Simulation summary

With r²SCAN+rVV10, we obtain for a free-standing (111) film of 5 cation layers cut from cubic P-43m HfO2 (at +1.5% biaxial strain, bare, held to its symmetry) (remark: not checked against measurements; keeps its phase only while its symmetry is held) an effective coordination number in cation layer 1, counted from the positively polarized surface of 6.3, an effective coordination number in cation layer 2, counted from the positively polarized surface of 7.2, an effective coordination number in cation layer 3, counted from the positively polarized surface of 7.2, an effective coordination number in cation layer 4, counted from the positively polarized surface of 7.3 and an effective coordination number in cation layer 5, counted from the positively polarized surface of 6.3.
Calculations on a free-standing (111) film of 5 cation layers cut from polar orthorhombic (Pca21) Hf0.5Zr0.5O2 (polar axis c, Hf and Zr in alternate planes, in-plane lattice relaxed, with areas as cut, with 1 × (OH⁻ added on the positive face and H⁺ added on the negative face) per 45 Å² cell) with r²SCAN+rVV10 (remark: not checked against measurements) yield an effective coordination number in cation layer 1, counted from the positively polarized surface of 6.1, an effective coordination number in cation layer 2, counted from the positively polarized surface of 6.7, an effective coordination number in cation layer 3, counted from the positively polarized surface of 6.8, an effective coordination number in cation layer 4, counted from the positively polarized surface of 6.8 and an effective coordination number in cation layer 5, counted from the positively polarized surface of 5.9.
Calculations on a c-ZrO2 (111) slab in vacuum (Fm-3m, 5 cation layers) (at -3% biaxial strain, bare, held to its symmetry) with r²SCAN+rVV10 (remark: not checked against measurements; keeps its phase only while its symmetry is held) yield an eff. coordination no., cation layer 1 from the surface, avg. of both faces of 7.0, an eff. coordination no., cation layer 2 from the surface, avg. of both faces of 7.9 and an eff. coordination no., cation layer 3 from the surface, avg. of both faces of 7.9.